Computed values

Q: What does vdW-DF2 give for a neutral Pd monovacancy (V_Pd) in NbPd4 (I4/m) (40-atom cell, Nb-rich) (remark: doubtful: it includes the strain energy of another functional's geometry)?
A: The defect formation energy is 0.15 eV.

Q: What does r²SCAN-L give for C substituting for O (site 3 of 3) in Ta2O5 (Pmmn) (5% C)?
A: The M_tot per cell is 0.000 μB and the maximum local spin moment is 0.025 μB.